Task: estimate the r²SCAN result for CeMnH4 (space group #63) (remark: the magnetic order is undecided).
Answer: largest atomic moment 0.92 μB and magnetisation 0.00 T

Q: What does r2SCAN+U give for YCu2O4 (space group #15)?
A: The formation energy is -1.93 eV per atom.

Q: What does r2SCAN+rVV10 give for Sr2Se3 (space group #2)?
A: The shear modulus is 18 GPa and the Young's modulus is 47 GPa.

Q: What does r²SCAN give for Th3Pd2Ge4 (space group C2/m)?
A: The bulk modulus is 118 GPa.

Q: What does r²SCAN give for PdO2 (space group #136)?
A: The density is 7.16 g/cm³, the energy above competing phases is 47 meV/atom, the cohesive energy is 3.66 eV/atom and the states at Fermi level is 0.64 per eV per atom.
Experimentally, PdO2 (P42/mnm) has a density of 7.44 g/cm³ (rutile, powder, pycnometric).

Task: estimate the r²SCAN result for NbAg2 (space group P6/mmm).
Answer: formation energy 0.25 eV per atom

Task: estimate the r²SCAN result for the (103) CdIn2SnAs4 surface (space group #121).
Answer: surface energy 0.62 J/m²

Task: estimate the r2SCAN+DMFT at 600 K result for CaMo2O4 (space group Fd-3m).
Answer: share of one kind of magnetic ion in the states at the poorer edge of the gap by DMFT 85 %

Q: What does r²SCAN give for Pu2O2S (space group #164)?
A: The shear modulus is 52 GPa and the Young's modulus is 134 GPa.

Q: What does r²SCAN give for the (11-22) CaCu5-type ThNi5 surface?
A: The surface energy is 2.25 J/m².

Task: estimate the GGA-PBEsol result for the (111) Y12Ni6Pb surface (space group #204) (spin-unpolarized).
Answer: surface energy 1.20 J/m²

Task: estimate the r2SCAN+DMFT at 600 K with a fixed double counting result for MnFeB2 (space group #26) (double counting: fixed, bands: r2scan, kelvin: 600).
Answer: magnetic ions' share of the states at the poorer edge of the gap by DMFT, taken as 0 if there is no gap or a wide band sets it 0.00 %

Q: What does r²SCAN give for the (001) Y2Ni2Ga7Ge surface (space group #107) (spin-unpolarized)?
A: The surface energy is 0.94 J/m².

Task: estimate the r2SCAN+rVV10 result for In2TeS2 (space group #9).
Answer: volume 29.1 Å³ per atom

Q: What does r2SCAN+U give for PtCrSbO6 (space group #102)?
A: The density is 7.91 g/cm³ and the energy above competing phases is 0 meV/atom.

Q: What does r²SCAN give for Au6Ga5 (space group #8)?
A: The volume is 18.1 Å³ per atom.

Q: What does r²SCAN give for the (10-13) MnPtAl surface (space group #194)?
A: The surface energy is 1.55 J/m².

Q: What does r²SCAN give for the (210) ScCuSi surface (space group #62)?
A: The surface energy is 1.50 J/m².

Task: estimate the r²SCAN result for ScCrGe2 (space group #55).
Answer: bulk modulus 97 GPa

Q: What does r²SCAN give for Ce2Ru2Pb (space group #65)?
A: The shear modulus is 33 GPa and the Young's modulus is 88 GPa.

Q: What does r²SCAN give for PdTl2 (space group #140)?
A: The bulk modulus is 66 GPa.

Q: What does HSE06 give for claudetite I (As2O3)?
A: The calculated least direct gap is 5.23 eV.
Experimentally, As2O3 (P21/c) has a band gap of 4.0 eV (monoclinic).

Q: What does r²SCAN give for Ca2As2O7 (space group #5)?
A: The net magnetic moment is 0.00 μB per atom.

Q: What does r²SCAN give for the (110) Na2Zn2Si2O7 surface (space group #20)?
A: The surface energy is 0.84 J/m².

Q: What does r²SCAN give for YMn2Ge2 (space group #139)?
A: The density is 6.31 g/cm³ and the cohesive energy is 4.26 eV/atom.
In experiments on YMn2Ge2 (I4/mmm), the density is 6.63 g/cm³ (ThCr2Si2 type, powder, 293 K, from lattice constants, neutron diffraction).

Task: estimate the r2SCAN+U result for BiMnVO5 (space group #2).
Answer: net magnetic moment 0.00 μB per atom

Task: estimate the r²SCAN result for KNi4Sb12 (space group #204).
Answer: volume 23.5 Å³ per atom

Q: What does r2SCAN+U+rVV10 give for V4Si4O13 (space group #2)?
A: The bulk modulus is 129 GPa.

Task: estimate the r2SCAN+U+rVV10 result for CdMn2I6 (space group #162).
Answer: net magnetic moment 0.00 μB per atom

Q: What does r²SCAN give for ordered Ge0.25Si0.75 (space group #115)?
A: The volume is 20.7 Å³ per atom.

Task: estimate the RPBE result for orthorhombic W2C (compare: mixture).
Answer: volume in RPBE 12.75 Å³ per atom and formation energy in RPBE 0.000 eV per atom
As measured, W2C (phase not stated) has a formation enthalpy of -6.3 kcal/mol, or -0.0911 eV/atom (298 K, combustion calorimetry).

Task: estimate the PBEsol+DMFT at 600 K with J = 0.2 eV and a fixed double counting result for MnNi7 (space group #225) (j: 0.2, double counting: fixed, bands: pbesol, kelvin: 600).
Answer: magnetic ions' share of the states at the poorer edge of the gap by DMFT, taken as 0 if there is no gap or a wide band sets it 0.00 %